Simulation summary

Within DFT (PBE), a 2D slab of Ge₄SeS₇ (on the lattice of Sn4SeS7) is found to have a hole mass (harmonic mean over directions) of 1.988 m_e.
RbPbI2Br (Pmmm) (at 2 GPa) was studied in PBE+D3(BJ), where its hole mass (harmonic mean over directions) equals 0.296 m_e.
Cd₆Te₅Se (#157) (+2.4% biaxial strain in the (0001) plane) was studied in PBE+D3, where its hole mass (harmonic mean over directions) equals 0.140 m_e.
Within vdW-DF-cx, Mo₂S₃Te (#44) (at 2 GPa) is found to have a hole mass (harmonic mean over directions) of 2.329 m_e.